When a surface Ti atom (bonded to 5 N, and to F of the adsorbate; 0.1 Å below the adsorbate-free surface's top heavy atom; one of 4 alike) beside intact adsorbed SiF4 on bare TiN(100) surface (adsorbed at a surface density of 0.86 × 10¹⁴ per cm²) is calculated with r2SCAN+rVV10, the shortest Ti–N bond length is 2.01 Å, the largest bonded Ti–N distance is 2.25 Å and the titanium–fluorine bond distance to the adsorbate is 2.31 Å.